Simulation summary

[DFT-PBEsol] SnGe6Si (P3m1): density of states within about 0.4 eV of the Fermi level = 0.091 states/eV per atom
[rSCAN] ZrSc2Ru3P3 (Amm2): density of states within about 0.4 eV of the Fermi level = 0.421 states/eV per atom
[DFT-PBEsol] ScTaInC (P63mc), under +0.8% of biaxial strain in the (0001) plane: density of states within about 0.4 eV of the Fermi level = 0.317 states/eV per atom
[DFT-PBEsol] Ru3YSi2 (P6/mmm, #191): density of states within about 0.4 eV of the Fermi level = 0.815 states/eV per atom